1. Zn4S3Te (R3m), -4.5% strain applied along the [0001] axis: DFT-HSE06 mean transverse strain ε_trans 1.156 %
2. CsAcSeTe (R3m), -1.6% strain applied along the [0001] axis: DFT-HSE06 mean transverse strain ε_trans 0.410 %
3. InGa4As2Sb3 (R3m), -0.75% strain applied along the [0001] axis: DFT-r2SCAN mean transverse strain ε_trans 0.148 %
4. calcite-type gallium borate (R-3c), -1.6% strain applied along the [0001] axis: DFT-PBEsol mean transverse strain ε_trans 0.307 %
5. Hf2V3Co (R-3m), +1% strain applied along the [11-20] axis: DFT-r2SCAN mean transverse strain ε_trans -0.322 %
6. B11 TiAg (P4/nmm), +1.6% strain applied along the [110] axis: DFT-r2SCAN mean transverse strain ε_trans -0.628 %
7. In3GaSe2S2 (R3m), -1.5% strain applied along the [11-20] axis: r2SCAN+D3(BJ) mean transverse strain ε_trans 0.397 %
8. Ga2AsSb (P3m1), +1.2% strain applied along the [11-20] axis: DFT-r2SCAN mean transverse strain ε_trans -0.293 %
9. cadmium diarsenide (I4122), -0.75% strain applied along the [110] axis: DFT-HSE06 mean transverse strain ε_trans 0.135 %
10. InAl2P2As (I-4m2), -3.6% strain applied along the [110] axis: DFT-r2SCAN mean transverse strain ε_trans 1.265 %
11. ZrCo2P2 (P-3m1), +2% strain applied along the [11-20] axis: DFT-r2SCAN mean transverse strain ε_trans -0.607 %
12. BaMgZnGa2 (I-4m2), +2% strain applied along the [110] axis: DFT-r2SCAN mean transverse strain ε_trans -0.501 %
13. 2H-tantalum disulfide, +1.5% strain applied along the [1-100] axis: r2SCAN+D3(BJ) mean transverse strain ε_trans -0.309 %
14. GeSi3 (R-3), +0.5% strain applied along the [0001] axis: DFT-r2SCAN mean transverse strain ε_trans -0.097 %
15. Cs2LiInCl6 (P-3m1), +1.5% strain applied along the [1-100] axis: DFT-HSE06 mean transverse strain ε_trans -0.276 %
16. cupric oxide (P42/mmc), -1.2% strain applied along the [001] axis: DFT-r2SCAN mean transverse strain ε_trans 0.538 %
17. Cs2AgCl7 (I4/mmm), +0.8% strain applied along the [001] axis: DFT-r2SCAN mean transverse strain ε_trans -0.066 %
18. GeBi2Te4 (R-3m), -1.5% strain applied along the [0001] axis: r2SCAN+rVV10 mean transverse strain ε_trans 0.339 %
19. Li2MgHgF6 (R3), +3% uniaxial strain along [0001]: DFT-r2SCAN mean transverse strain ε_trans -0.602 %
20. 21R-silicon carbide, +3.6% strain applied along the [1-100] axis: DFT-r2SCAN mean transverse strain ε_trans -0.447 %
21. NaMgBN2 (I-4m2), -1.5% strain applied along the [001] axis: DFT-r2SCAN mean transverse strain ε_trans 0.532 %
22. Mg2H2O3 (P-3m1), -2% strain applied along the [11-20] axis: HSE06+D3 mean transverse strain ε_trans 0.405 %
23. O1-nickel dioxide, +1.5% strain applied along the [1-100] axis: r2SCAN+D3(BJ) mean transverse strain ε_trans -0.429 %
24. Cd5SSeTe3 (R3m), -0.8% strain applied along the [0001] axis: DFT-HSE06 mean transverse strain ε_trans 0.235 %
25. magnesium orthosilicate (P-3m1), +2.4% strain applied along the [1-100] axis: DFT-r2SCAN mean transverse strain ε_trans -0.604 %
26. chromium silicon telluride (R-3), +1.6% strain applied along the [1-100] axis: r2SCAN+D3(BJ) mean transverse strain ε_trans -0.427 %
27. barium nickelate (P63mc), +1.5% strain applied along the [11-20] axis: DFT-PBEsol mean transverse strain ε_trans -0.320 %
28. Hg2Mg4SeTe5 (P3m1), -0.8% strain applied along the [11-20] axis: DFT-r2SCAN mean transverse strain ε_trans 0.272 %
29. tin carbide (P42/mnm), -0.5% strain applied along the [001] axis: DFT-r2SCAN mean transverse strain ε_trans 0.121 %
30. Hf4PtPd (P4/mmm), +1.2% uniaxial strain along [001]: DFT-r2SCAN mean transverse strain ε_trans -0.422 %
31. BaZnGa2Al (I-4m2), -2% strain applied along the [001] axis: DFT-r2SCAN mean transverse strain ε_trans 0.614 %
32. Cs2CoS2F (P-3m1), +2.25% strain applied along the [0001] axis: DFT-r2SCAN mean transverse strain ε_trans -0.453 %